Formula; Symmetry; System; Method; Result
InIr2Ta; P4/mmm, #123; 193Ir nuclear gamma resonance (NGR) spectrum; DFT-r2SCAN; "ΔE_Q(Ir) 1.53 mm/s; EFG tensor eigenvalue V_zz for Ir 9.91 ×10²¹ V/m²; (V_xx − V_yy)/V_zz at the Ir site 0.00"
Fe2GaTi3; P4/mmm, #123; -; r2SCAN with spin–orbit coupling; "orbital moment per Fe atom (M ∥ c) 0.029 Bohr magnetons; Fe orbital magnetic moment (spin quantization axis along a) 0.031 Bohr magnetons"